N_O near the a-Al₂O₃/a-InGaZnO₄ interface, site with 2 Al and 2 In neighbors in amorphous Al₂O₃, 0.4 Å away from interface 2 | DFT-HSE06 (remark: one site in one model; a metastable level; this method missed its lab check) | vertical level above valence band of amorphous InGaZnO4 (charge 0 to -1) 3.11 eV | relaxation energy after the vertical transition (charge 0 to -1) 1.40 eV | vertical level above valence band of amorphous InGaZnO4 (charge -1 to 0) 0.55 eV | relaxation energy after the vertical transition (charge -1 to 0) 1.16 eV | mass-weighted displacement ΔQ between the charge states (0/-1) 3.8 amu^½ Å